Crystal & Space group & Theory & Remark & Formation energy [eV per atom] \\
\hline
Cs5AgAs2 & R-3m & PET-OMat-S+D3(BJ) (machine-learned potential) & - & -0.3 \\
LaAuSn & P63mc & SevenNet-l3i5 (machine-learned potential) & - & -0.9 \\
Ta3W2Mo3 & Pmmm & revTPSS & doubtful: it includes the strain energy of another functional's geometry & -0.1 \\
C5H8F4N2O & C2/c & TM & doubtful: it includes the strain energy of another functional's geometry & -0.3 \\